At the HSE06 level, a sheet of Sn2Se3S (remark: doubtful: it includes the strain energy of another functional's geometry) shows a mixing enthalpy ΔH_mix with respect to SnS2 and SnSe2 in the same 2D structure of 5.034 meV per atom.